Computed values

GGA-PBE predicts that Mg2Zn3O5 [R3m, no. 160] ((0001) plane strained biaxially by -2.4%, remaining dimensions unchanged) has a theoretical E_g^dir of 1.252 eV. In experiments on Zn0.6Mg0.4O (alloy, wurtzite, P63mc), the optical gap is 4.35 eV (film, 298 K, approximate, excitonic absorption edge, barrier layers, optical transmittance).

r²SCAN predicts that InB3Sb4 [Pm, no. 6] has a DOS near E_F (about ±0.2 eV) of 0.143 states/eV per atom.